First-principles data

Calculations on InGaSTe (Pmn2$_1$) (+3% axial strain in the [100] direction) with PET-OMAD-S (machine-learned potential) yield a volume per atom of 25 Å³ per atom. With PBE, we obtain for SnAg2Cu (Fm-3m) (at 12 GPa) a density of states within about 0.2 eV of the Fermi energy of 0.214 states/eV per atom. Calculations on CuAlAsBr (I2$_1$2$_1$2$_1$) (biaxially strained by +0.8% in the (001) plane) with PBE+D3(BJ) yield a computed smallest direct gap of 1.119 eV. Calculations on ordered Si$_{2.5}$Ge$_{0.5}$C$_2$ (P3m1) with GFN1-xTB (tight binding) yield a lowest Γ-point phonon frequency excluding acoustic modes (imaginary reported as negative) of 52.92 cm-1.